{"formula": "Mo(110)/amorphous Al2O3/Mo(110) with an excess of 6.2 O atoms nm⁻²", "case": "model's only Mo atom bonded to five Mo and three O in the electrode in a stack", "xc": "PBEsol on r²SCAN geometries", "remark": "atoms' shifts narrowly missed their lab check; one small model of the interface; the stack has a lower, rebuilt form", "initial-state Mo 3d core-level shift relative to the average line inside the electrode [eV]": 0.68}